Calculated properties

With Stillinger-Weber (force field), we obtain for ZnCdS2 in P3m1, no. 156 an average volume per atom of 22.1 Å3/atom.